crystal & case & method & remark & log10 of the equilibrium fractional coverage by the intact molecule, ignoring reactions (250 °C) \\
\hline
methylated a-SiO$_2$ representing SiOCH, with surface densities of 2.8 nm⁻² for Si-CH$_3$ and 1.4 nm⁻² for OH & tricarbonyl(2,3-dimethylbutadiene)ruthenium adsorbed on a full inhibitor layer of acetic acid (bound by AcOH + OH* → C2H3O2* + H2O; 0.7 per nm²), 1.45 nm² surface unit cell, gas-phase pressure of 10 Pa & transition-state theory on HSE06-D3(BJ)//r²SCAN+rVV10 & not checked against measurements; one patch of a glass that a learned potential made; the slab may have a lower form; with estimated vibrations & -8.9 \\